DFT results

compound & symmetry & system & method & remark & result \\
\hline
magnesium tin bromide MgSnBr$_6$ & R$\bar{3}$ & +3% equibiaxial strain in (0001), other strain components zero & PBEsol & doubtful & orientationally averaged electronic relative permittivity ε$_r$,∞ 5.094; zero-frequency electronic refractive index (directional average) 2.257 \\
ordered In$_{0.2}$Ga$_{0.8}$P & I$\bar{4}$m2 & - & PBEsol & - & lowest zone-center optical phonon frequency (negative if imaginary) 61.96 1/cm; orientationally averaged electronic relative permittivity ε$_r$,∞ 10.86; zero-frequency electronic refractive index (directional average) 3.295 \\
beryllium zinc sulfide BeZnS$_2$ & P3m1 & - & PBEsol & - & static ε$_r$ 8.1 \\
SrAl2P2 & R-3m & - & PBEsol & - & volume per atom 22.4 Å³ per atom \\